Simulation summary

- solid Rh(cod)(C5H6B) (C5H6B has SMILES B1C=CC=C[CH-]1), disordered molecular crystal modeled as ordered, space group P21/c, 4 formula units in the primitive cell: rev-vdW-DF2 (remark: the crystal's bond lengths may be wrong, to judge by measurements) mean Rh-B bond length 2.369 Å, mean Rh-C bond length 2.232 Å, shortest intermolecular H-H contact 2.02 Å, shortest intermolecular C-H contact 2.75 Å, shortest intermolecular B-H contact 3.04 Å